First-principles data

Task: estimate the DFT (LDA) result for hexagonal ScAlO₃ (P6₃/mmc, hexagonal).
Answer: frequency of the lowest Γ-point optical mode (negative values denote imaginary frequencies) -52.17 1/cm

Q: What does PET-OMat-S (machine-learned potential) give for Nb3Ru4Ni (I4/mmm)?
A: The frequency of the lowest Γ-point optical mode (negative values denote imaginary frequencies) is -59.07 1/cm.

Task: estimate the DFT (LDA) result for orthorhombic VMnCoNi (Pmmm, orthorhombic).
Answer: frequency of the lowest Γ-point optical mode (negative values denote imaginary frequencies) 196.5 1/cm

Task: estimate the PET-OMAD-S (machine-learned potential) result for monoclinic CaLaY₂Te₄ (P2/m, monoclinic).
Answer: frequency of the lowest Γ-point optical mode (negative values denote imaginary frequencies) 41.28 1/cm

Q: What does SevenNet-0 (machine-learned potential) give for Fe3Pb (P63/mmc)?
A: The frequency of the lowest Γ-point optical mode (negative values denote imaginary frequencies) is 62.19 1/cm.

Q: What does rVV10 give for C4H12Br4FeP (F-43m) (-1% biaxial strain in the (001) plane)?
A: The frequency of the lowest Γ-point optical mode (negative values denote imaginary frequencies) is 39.41 1/cm.

Q: What does AM05 give for hexagonal LiCa₂AgP₂ (P-6m2, hexagonal)?
A: The frequency of the lowest Γ-point optical mode (negative values denote imaginary frequencies) is 43.75 1/cm.

Task: estimate the DFT-PBEsol result for tetragonal VIr₄Pd₃ (I4/mmm, tetragonal).
Answer: frequency of the lowest Γ-point optical mode (negative values denote imaginary frequencies) 94.90 1/cm

Task: estimate the PET-OMat-S (machine-learned potential) result for trigonal Fe₇Ni₂ (P-3m1, trigonal).
Answer: frequency of the lowest Γ-point optical mode (negative values denote imaginary frequencies) 119.2 1/cm

Task: estimate the SevenNet-l3i5 (machine-learned potential) result for rhombohedral YScAl₂N₄ (R3m, rhombohedral).
Answer: frequency of the lowest Γ-point optical mode (negative values denote imaginary frequencies) 64.36 1/cm

Q: What does SevenNet-l3i5 (machine-learned potential) give for rhombohedral Ni₂MnTaO₆ (R3, rhombohedral)?
A: The frequency of the lowest Γ-point optical mode (negative values denote imaginary frequencies) is 116.2 1/cm.

Q: What does PET-OMat-S (machine-learned potential) give for tetragonal HfZrV₂O₈ (P422, tetragonal)?
A: The frequency of the lowest Γ-point optical mode (negative values denote imaginary frequencies) is -104.9 1/cm.